{"compound": "tetragonal BaCuPS₄", "space_group": "#82", "method": "SCAN+rVV10", "electron effective mass m* [m0]": 1.66}